Calculated properties

Q: What does r2SCAN+rVV10 give for the reaction O-H* + Ru(tmm)(CO)3 → O-Ru(CO)3(tmm·H)* (Ru(tmm)(CO)3 = tricarbonyl(trimethylenemethane)ruthenium) at a full inhibitor layer of bis(dimethylamino)dimethylsilane (bound by SiMe2(NMe2)2 + H* → SiC4H12N* + C2H7N; 1.9 per nm²) on disordered RuO2 adlayer on Ru(0001) with surface OH coverage of 3.8 per nm² (model of native RuOx on Ru) (1.57 nm² surface unit cell) (remark: not checked against measurements; from a constrained structure, not a true saddle; one patch of a glass that a learned potential made; the true top may be higher)?
A: The ETS relative to the separated reactants is 0.88 eV, the activation barrier from the adsorbed state is 1.54 eV and the increase in TS energy caused by the inhibitor, relative to the uninhibited surface, each at its best site is 0.97 eV.